Simulation summary

Calculations on *RuCl₂(CO)₃ + *B → *RuCl(CO)₃ + *BCl on Ru(0001) with rev-vdW-DF2 yield a Ru-Cl separation at the saddle point for the dissociating bond of 2.56 angstrom, a dTS(Cl-B), forming bond of 2.28 angstrom, a TS imaginary mode frequency with a frozen slab (absolute value) of 88 cm^-1, a net adsorbate charge at the transition state from Bader analysis of -1.13 e and a zero-point energy correction to the forward activation energy of -0.01 eV.